Calculated properties

Crystal & Case & Functional & Remark & Result \\
\hline
clean GaN(10-10) & surface N atom (bonded to 3 Ga, and to In of the adsorbate; level with the adsorbate-free surface's top heavy atom) beside intact adsorbed InMe3, at a coverage of 1.01/nm² & r2SCAN+rVV10 & at best metastable, as a reacted form is lower & shortest bond length N-Ga 1.85 Å; longest bond length N-Ga 1.93 Å; bond length N-In (to the adsorbate) 2.32 Å \\
unsupported 5-cation-layer Hf0.5Zr0.5O2 (-111) slab cleaved from the monoclinic P21/c phase & alternating Hf and Zr planes, 5 H2O adsorbed per 44 Å² cell on each surface & PBEsol on r2SCAN+rVV10 geometries & not checked against measurements; some molecules are loosely bound and turn easily; sensitive to the arrangement of H & magnitude of the difference between its faces' vacuum levels 0.18 eV \\
oxygen interstitial defect in a-In-Zn-O, In/Zn = 5/1 & at a site where it rests at charge 0 as a peroxide ion, with O bonded to In at 2.31 Å, In at 2.36 Å, In at 2.42 Å, and O bonded to Zn at 2.06 Å, In at 2.20 Å, In at 2.39 Å & DFT (r2SCAN) & a learned potential made the glass; not checked against measurements, and a related check on crystals missed; a single hole may be bound too weakly; one site in one model; a lower form of another sort isn't counted & effective correlation energy U -0.56 eV \\
a-Nb2O5 & one Kr atom, at one cell's bottleneck, in a ring of 6 Nb and 6 O atoms, centred 1.84 Å from the nearest atom of the undisturbed glass, closest contact Kr to O 2.70 Å & rev-vdW-DF2 on r2SCAN+rVV10 geometries & not checked against measurements; a learned potential made the glass & barrier to permeation (highest point of the easiest path through the glass, relative to the free gas) 2.53 eV; barrier to diffusion (highest point of the easiest path through the glass, relative to the lowest site) 2.13 eV \\